| formula | symmetry | case | observed | theory | remark | result |
|---|---|---|---|---|---|---|
| BN | Fmm2 | sheet, 2 layers | BN (cubic, F-43m): electron affinity = -0.3 eV | optB88-vdW | - | E_vac − E_CBM 1.8 eV |
| In4TeSe2S | P3m1 | v_Se⁰ (site 2 of 2), 32-atom cell | - | HSE06@PBE | - | theoretical width of the largest electronic gap close to EF 0.644 eV; theoretical energy of the lowest unoccupied state relative to the highest occupied state 0.644 eV |
| Sn4RbP3O12 | F-43c | - | - | MACE-MPA-0 (machine-learned potential) | - | Voigt–Reuss–Hill shear modulus 13.91 GPa; Hill-averaged Young's modulus 34.09 GPa; max. Γ phonon freq. (computed cell) 975.5 1/cm; Poisson's ratio (Hill) 0.226; polycrystalline longitudinal elastic wave velocity vl 3.285 km/s; speed of sound (shear waves, polycrystal) 1.955 km/s |
| In2TeS | - | isolated sheet | - | r2SCAN meta-GGA | doubtful | valence band maximum below the vacuum level 5.9 eV |